compound  space group  method  remark  result
NbSe2Cl2  C2/m  r2SCAN+rVV10  -  calculated band gap Eg 0.84 eV
Ti2In5  Cmmm  r²SCAN  the magnetic order is undecided  largest site-resolved magnetic moment 0.54 μ_B; magnetization 0.00 T; spin polarization ratio at the Fermi energy (absolute value) 0.0 %; energy of the lowest non-ferromagnetic order relative to the ferromagnetic state -3 meV per magnetic atom
CaAgI  P-3m1  r2SCAN+rVV10, from the optical spectrum  -  ħω_p (Drude) 2.99 eV
NaLi2NiGe3  Cmcm  r2SCAN+rVV10  -  maximum Drude plasma frequency 4.80 eV; ratio of the highest to the intermediate plasma energy ħω_p 3.3
YCuSi  P63/mmc  GGA-PBEsol  -  ΔEf -0.73 eV/atom
NaTl-type LiZn  Fd-3m  r²SCAN  -  phonon-limited resistivity at 300 K along the most conductive direction (r2SCAN) 7.46 μΩ cm; resistivity anisotropy ρ_max/ρ_min (r2SCAN) 1; phonon-limited resistivity at 77 K from the Ziman formula (r2SCAN) 1.10 μΩ cm; temperature coefficient of resistivity (TCR) due to electron-phonon scattering at 300 K, calculated with r2SCAN 0.38 % per K; electron mean free time in the Drude model at 300 K 10.1 fs; unscreened plasma frequency ωp from the r²SCAN functional 8.08 eV
antiperovskite Co3SnN  -  r²SCAN  -  density 9.03 g/cc; energy relative to competing phases 115 meV per atom; cohesive energy of the solid 4.33 eV/atom; density of states at the Fermi energy 0.56 per eV per atom
Na3GaAl2F12  C2  r²SCAN  -  V/N 13.5 Å3/atom
ThNiSi  I41md  r2SCAN+rVV10  -  V/N 19.2 Å3/atom
USc2C3  Immm  r2SCAN, from the Fermi surface  -  direction-averaged plasma frequency 0.69 eV
Ba2CdWO6  C2/m  HSE  -  calculated band gap Eg 4.69 eV
BiPaO4  R-3m  r2SCAN+rVV10  -  V/N 13.7 Å3/atom
Sc3NiC4  Immm  r2SCAN+rVV10  -  density 4.55 g/cc; energy relative to competing phases -17 meV per atom; cohesive energy of the solid 6.62 eV/atom; density of states at the Fermi energy 0.21 per eV per atom
TaPt2Cu  Pmmn  GGA-PBE  -  density 17.40 g/cc; energy relative to competing phases -32 meV per atom; cohesive energy of the solid 6.28 eV/atom; density of states at the Fermi energy 0.39 per eV per atom
MgHgIn  P4mm  r2SCAN, for the best-conducting or the mean polarisation  -  first plasmon energy Ep (best-conducting or mean polarisation) 10.24 eV
hexagonal WO3  P6/mmm  r2SCAN+U  -  net magnetic moment μ 0.00 μB per atom